Simulation summary

hybrid DFT (HSE06) run on W on Ga's site with added H near the interface of amorphous Al2O3 on β-Ga2O3(-201), 2.3 Å into the β-Ga2O3 from interface 1 (remark: one site in one model; the passivant doesn't stay bonded at the defect; its depth differs with its charge; this method missed its lab check) finished: a_iso (183W, atom with the most spin, q = +1) = -131.1 MHz
r2SCAN-D4/SMD//B3LYP-D4 run on the aqueous cleavage of the Si-O bond of Si(OH)-O at a corner of the cube Si8O12, whose other corners bear H (a cluster model of SiO2) by HF, 3 further explicit waters, etchant at 1 mol/L, associative path (remark: this method missed its lab check) finished: free energy of activation ΔG_act (25 °C, max. rise from reactants or any prior minimum) = 54.8 kJ/mol, log10 of the Eyring rate constant per bond (s⁻¹) at 25 °C and 1 M etchant = 3.2
CCSD(T)//ωB97X-D3(BJ) run on gas-phase ligand-exchange reaction MoBr4 + Al(CH3)3 → Mo(CH3)Br3 + Al(CH3)2Br (remark: not checked against measurements) finished: heat of reaction ΔH at 298 K = -50.3 kJ/mol
r2SCAN+rVV10 run on amorphous Al2O3 surface carrying 7.2 × 10¹⁴ OH/cm², band of the O-H stretch of hydrogen-bonded OH bonded to two Al (the lower in wavenumber of 2 such; one mode per cell) at the reacting site after the step O-H* + HfCl4 → O-HfCl3* + HCl, 1.1 nm² cell (remark: such values missed their lab check in r2SCAN+rVV10; one small patch, and a learned potential made the glass; other bonds also changed, which the equation doesn't show; the product may have lower forms; rough for a hydrogen-bonded group) finished: Morse estimate of the anharmonic vibrational wave number = 2688 cm^-1
DFT-PBEsol run on (101)-oriented alpha-cristobalite SiO2 with 4.9 Q3 Si-OH surface sites per nm², band of the bend of CH bonded to two C and Mg (mixed with the C-C stretch of CH bonded to two C and Mg; the highest in wavenumber of 4 such; 2 modes per cell) at the reacting site after the step O-SiMe3* + MgCp2 → O-Mg(C5H5)* + Si(C5H5)Me3 (earlier: SiMe3(NMe2) binds at O-H and loses NMe2 as HNMe2), 1.6 nm² cell (remark: such values missed their lab check in r2SCAN+rVV10; the product may have lower forms) finished: intensity-weighted mean harmonic frequency = 1038 cm^-1
DFT (r2SCAN) run on HfO2 [Pca21], vacancy of Hf next to interstitial H, charge -1, C1 symmetry, atom: the defect's O, with 1 O and 3 Hf as neighbours finished: highest single-atom vibrational wavenumber with all other atoms frozen = 646 cm^-1, second-highest vibrational wavenumber from the single-atom partial Hessian (all other atoms frozen) = 515 cm^-1, ν̃_E (softest axis, all other atoms fixed) = 292 cm^-1
PBE0-D3(BJ) on r2SCAN+rVV10 geometries run on glassy SiO_x at x = 1.5 (Si44O66 structural model), reaction Si-O + H2 → Si-H + H-O of one molecule with one Si-O bond, at one 1.65 Å bond picked for a low product, with the attacked Si bonded to 2 O and 2 Si, and the leaving O to 2 Si at an angle of 153° to the bond (remark: barely checked against measurements; the glass is a bond-switching model; probably about 0.2 eV too low, to judge by coupled cluster on molecules) finished: barrier height ΔE‡ relative to the infinitely separated molecule and glass = 2.01 eV, E_a (from the molecule's lowest state next to the bond) = 2.00 eV
rev-vdW-DF2 run on amorphous InGaZnO4 surface carrying 6.9 × 10¹⁴ OH/cm², band of the Al-O stretch of O bonded to Al, C and Ga (mixed with the skeletal bend at O bonded to Al, C and Ga; one mode per cell) at the reacting site after the step O-AlMe(OiPr)* + H2O → O-Al(OH)(OiPr)* + CH4 (earlier: AlMe2(OiPr) monomer binds at O-H and loses Me as CH4), 1.2 nm² cell (remark: not checked against measurements; one small patch, and a learned potential made the glass; the product may have lower forms) finished: out-of-plane IR intensity per cell = 18 km/mol
DFT (r2SCAN) run on NbOI2-type NbOFCl monolayer, F above / Cl below, in a form with the cell's two metals shifted opposite ways, on the polar form's lattice (remark: not checked against measurements) finished: energy relative to the polar phase = 0.92 meV per 8-atom cell
DFT (r2SCAN) run on amorphous oxide of Ga and Zn in the atomic ratio 2:1, Ga atom (bonded to 4 O; 2.35 Å from the defect) at an O vacancy holding two H (charge +2; as one H on metal and a hydroxyl; the missing O was bonded to 2 Ga and 1 Zn; nearest metals Ga at 1.7 Å, Zn at 2.0 Å, Ga at 2.5 Å, Zn at 2.9 Å and Ga at 3.1 Å) (remark: not checked against measurements; a learned potential made the glass; includes a lasting rearrangement of the glass; without the cell's charged background, about 0.2 eV higher per unit of positive charge; with the core hole its sign may differ) finished: initial-state Ga 1s core-level binding energy shift relative to the Ga average in the defect-free film = 0.07 eV, initial-state Ga 1s core-level shift (CLS) from the same atom's binding energy in the pristine structure = 0.42 eV
ωB97M-V/SMD//B3LYP-D4 run on aqueous-phase F⁻ + SiH3-SiH3 step cleaving the Si-Si bond (cluster representation of silicon), 4 further explicit waters, etchant at 1 mol/L, associative path (remark: this method missed its lab check) finished: electronic energy ΔE of the prereaction complex referenced to the free reactants = -18.5 kJ/mol, relative electronic energy of TS1 (Si–F bond forming, separated reactants = 0) = 5.0 kJ/mol, relative electronic energy of the first intermediate (adduct, separated reactants = 0) = -9.2 kJ/mol, E_el(INT2, bond cleaved, new group on the center) − E_el(separated reactants) = 29.2 kJ/mol, relative electronic energy of the third intermediate, post-cleavage with a new group bonded to the central atom, referenced to the infinitely separated reactants = 22.2 kJ/mol, electronic energy change from the separated reactants to the fourth transition state (transfer of hydrogen) = 36.9 kJ/mol
G0W0@ωB97X-D3(BJ)//ωB97X-D3(BJ) run on gaseous dmap, name: 1-dimethylamino-2-propoxyl radical (remark: not checked against measurements) finished: negative of the energy of occupied level 25 relative to vacuum, counted from the highest, degenerate levels grouped = 29.8 eV, negative of the energy of occupied level 26 relative to vacuum, counted from the highest, degenerate levels grouped = 31.0 eV
PBEsol on rescaled r2SCAN geometries run on Al3Sc [#221], substrate-free layer, 0.71 nm thick, parallel to the (111) plane, 3 atomic layers, with 3.5 H atoms/nm² adsorbed in an ordered layer on the top face, 300 K, current along [1-21] (remark: not checked against measurements; for the clean film: very sensitive to the Fermi level) finished: ballistic conductance normalised by that of the bare film for the same transport direction = 1.28
r2SCAN+rVV10 run on CaMgSi2O6 glass, one Ar atom, at one cell's bottleneck, in a ring of 2 Mg, 4 Si and 6 O atoms, centred 1.27 Å from the nearest atom of the undisturbed glass, closest contact Ar to O 2.69 Å (remark: not checked against measurements; a learned potential made the glass; bonds of the glass change; the top is approximate, as no saddle converged) finished: overall permeation barrier along the optimal minimum-energy path (MEP) through the glass, referenced to the isolated gas species = 2.20 eV, migration barrier from the lowest-energy site to the highest saddle point on the most favorable path through the glass = 1.91 eV, ZPE-corrected minus uncorrected permeation barrier = 0.03 eV
LAK on r2SCAN geometries run on amorphous oxide of In and Zn in the atomic ratio 1:3, O atom (bonded to 1 In and 3 Zn at 1.94 to 2.20 Å), defect-free, quenched sample 5 (remark: such values missed their lab check; a learned potential made the glass) finished: electric quadrupole coupling constant C_Q of the O-17 nucleus = 2.41 MHz
LC-ωPBE-D3(BJ)/SMD//B3LYP-D4 with no outer waters and a literature proton hydration energy run on aqueous half-reaction [TiCl3(OH)(H2O)2] + e⁻ ⇌ [TiCl3(OH)(H2O)2]⁻ (remark: the same calculation in ωB97M-V/SMD missed its lab check; the method's mean absolute error on like measurements is 0.44 V) finished: E°_red (vs. SHE) = 0.32 V
DFT (r2SCAN) run on ZrC [#225], W diffusion via vacancies, on Zr's site, paired with a vacancy of Zr (remark: this method missed its lab check; a lower path may be missing) finished: activation energy of diffusion at a fixed vacancy concentration = 5.27 eV
ωB97M-V/C-PCM//B3LYP-D4 run on reaction of the HF2⁻ anion with InF2(H2O)–NHIn(OH)2(H2O) (model compound for InN) that cleaves the In–N linkage in water, 3 further explicit waters, etchant at 1 mol/L, a path on which the metal first binds the new group (remark: this method missed its lab check; the metal has fewer neighbors than in many solids, so may react far more easily than its film; the metal may hold too few waters; ωB97M-V's barriers on metals are below measured ones; forms with a further bridge, which can be much lower, were left out) finished: ΔG‡(25 °C, largest rise from reactants or any earlier minimum, incl. off-path) = 74.4 kJ/mol, log10 of the Eyring rate constant per bond (s⁻¹) at 25 °C and 1 M etchant = -0.2
hybrid DFT (HSE06) run on C vacancy near the interface of nitridated SiO2 with the polar faces of 4H-SiC, 0.8 Å into the 4H-SiC from interface 2, the C face, (000-1), of 4H-SiC against nitrided SiO2, at a site bonded to 1 O + 3 Si (remark: one site in one model; one charge is only metastable; this method missed its lab check) finished: Fermi level above the 4H-SiC VBM at which charge states 0 and -1 have equal formation energy = 3.33 eV, depth of the 0/-1 charge transition level below the conduction band edge of 4H-SiC = -0.19 eV, 0/-1 trap level above the valence band edge of amorphous SiO2 = 5.60 eV, trap depth below the conduction band of amorphous SiO2, 0/-1 transition = 1.87 eV, Fermi level above the 4H-SiC VBM at which charge states -1 and -2 have equal formation energy = 3.42 eV, depth of the -1/-2 charge transition level below the conduction band edge of 4H-SiC = -0.29 eV
DFT-PBEsol run on antipolar orthorhombic (Pbca) ZrO2 with Ho on 6.25% of the cation sites and compensating vacancies on 1.56% of the O sites, stress-free, one quasi-random Zr30Ho2O63 cell (remark: not checked against measurements) finished: E − E_Pca2_1 = -6.7 meV per formula unit
PBE0-D3(BJ)//ωB97X-D3(BJ) run on gas-phase reaction WBr5 + HI → WBr4I + HBr (remark: the same calculation in ωB97M-V missed its lab check on transition metals' reaction enthalpies; strong spin-orbit coupling is left out) finished: heat of reaction ΔH at 298 K = -1.5 kJ/mol
LAK ΔSCF on r2SCAN geometries run on amorphous In-Ga-Zn oxide (In:Ga:Zn = 2:1:2), In atom (neighbours O at 2.12, 2.18, 2.21, 2.23, 2.24 and 2.31 Å; nearest metal Ga at 3.11 Å), defect-free, quenched sample 6 (remark: not checked against measurements; a learned potential made the glass) finished: In 3d core-level binding energy shift relative to the In average in the defect-free film = 0.15 eV
RPBE run on zirconium adatom on the silicon-terminated (110) face of C49-phase ZrSi2, top atoms shifted to the lowest form found in the cut's own cell (remark: the same calculation in r2SCAN missed its lab check on pure metals' adatoms; its lowest form is Si vacancy plus Zr on Si's site plus 2 × Si adatom; a lower path may exist; may include the magnetism of the slab's underside; this form of the face wouldn't be stable in equilibrium) finished: migration energy along [001] = 1.26 eV, diffusion activation energy Q = E_f + E_m along [001], stoichiometric crystal at 300 °C = 1.96 eV, saddle-point energy E_sp for jumps parallel to [001], measured from the unreconstructed defect = 0.24 eV, diffusion barrier E_m perpendicular to [001] = 2.83 eV, activation energy Q for diffusion transverse to [001], formation plus migration, at exact stoichiometry and 300 °C = 3.52 eV, E_TS − E(lowest metastable state) on the migration path across [001] = 1.81 eV
HSE06 (partly with r2SCAN force constants) + T-matrix run on cubic diamond (C), substitutional Mo dopant, charge +1, 1 unpaired electron (remark: not checked against measurements; leaves out scattering by the defect's spin or reorientation; rough, as its electronic state depends on the k-points) finished: lowest frequency of resonant phonon scattering, identified from phase shifts, sharp or broad = 3.1 THz
DFT (r2SCAN) run on non-crystalline In–Ga–Zn oxide with [In]:[Ga]:[Zn] = 1:1:2, Zn atom (bonded to 5 O; 3.77 Å from the defect) at interstitial H (charge -1; as H on metal; nearest metals Zn at 1.6 Å, Zn at 1.9 Å, Ga at 2.5 Å, Zn at 2.6 Å and Ga at 3.0 Å) (remark: not checked against measurements; a learned potential made the glass; usually not the lowest form at this charge; without the cell's charged background, about 0.2 eV higher per unit of positive charge; with the core hole its sign may differ) finished: initial-state Zn 1s core-level binding energy shift relative to the Zn average in the defect-free film = -0.39 eV, initial-state Zn 1s core-level shift (CLS) from the same atom's binding energy in the pristine structure = -0.09 eV
r2SCAN+rVV10 run on WF6 on Pt(111) with one fcc-hollow O per four surface Pt atoms in a (2×2) arrangement, coverage 0.94 per nm², intact (remark: not checked against measurements) finished: binding energy to the surface (negative if bound) = -0.46 eV
DFT (r2SCAN) run on added oxygen atom in amorphous Mo36Si18N46, mean over cells, at the highest saddle of the easiest endless path (remark: a learned potential made the glass) finished: r_min from O to the host = 1.76 Å, coordination number of O = 4
transition-state theory on r2SCAN+rVV10 run on HfAl2O5 glass, reaction Al-O + H2 → Al-H + H-O of one molecule with one Al-O bond, at one 1.82 Å bond picked as typical, with the attacked Al bonded to 5 O, and the leaving O to 3 Al at angles of 98° and 132° to the bond (remark: not checked against measurements; a learned potential made the glass; other bonds change too; the attacked bond doesn't fully break; no tunnelling or back reaction) finished: log10 of the frequency factor in s⁻¹ at 25 °C, zero-point term included = 13.9, log10 of the frequency factor in s⁻¹ at 400 °C, zero-point term included = 13.4, log10 of the frequency factor in s⁻¹ at 900 °C, zero-point term included = 13.1
DD-r2SCAN run on ZrSiO4 [I41/amd], La on Zr's site next to Y on Zr's site, in its lowest form at each charge (remark: not checked against measurements) finished: relaxation volume for q = -1, E_F at the VBM = 25.6 Å^3, relaxation volume in charge state -1 with the Fermi level at the conduction band minimum = 21.3 Å^3
DFT (r2SCAN) run on amorphous In-Ga-Zn oxide (In:Ga:Zn = 3:2:1), Ga atom (bonded to 4 O and 1 H; to 4 O without the defect; 1.73 Å from the defect) at an O vacancy holding one H (charge +1; as H on metal; the missing O was bonded to 1 In and 2 Ga; nearest metals Ga at 1.7 Å, Ga at 2.1 Å, In at 2.5 Å, Ga at 3.0 Å and Zn at 3.6 Å) (remark: not checked against measurements; a learned potential made the glass; without the cell's charged background, about 0.2 eV higher per unit of positive charge; with the core hole its sign may differ) finished: initial-state Ga 1s core-level binding energy shift relative to the Ga average in the defect-free film = 0.03 eV, initial-state Ga 1s core-level shift (CLS) from the same atom's binding energy in the pristine structure = 0.27 eV
DFT (r2SCAN) run on B1 MgO, B–Na complex (B_Mg–Na_Mg), charge 0 (remark: such values missed their lab check) finished: O 1s binding energy shift relative to defect-free bulk in the initial-state approximation (single atom 3.8 Å from the defect centre) = -0.78 eV, O 1s binding energy shift relative to defect-free bulk in the initial-state approximation (single atom 3.9 Å from the defect centre) = -0.78 eV
DFT (r2SCAN) run on amorphous Ga-Zn oxide (Ga:Zn = 1:2), Zn atom (bonded to 4 O; 2.83 Å from the defect) at interstitial H (charge -1; as H on metal; nearest metals Zn at 1.7 Å, Ga at 1.8 Å, Ga at 2.7 Å, Zn at 2.8 Å and Zn at 3.0 Å) (remark: such values missed their lab check; a learned potential made the glass; usually not the lowest form at this charge; includes a lasting rearrangement of the glass) finished: nuclear quadrupole coupling constant C_Q of ⁶⁷Zn = -19.5 MHz, electric field gradient asymmetry parameter = 0.69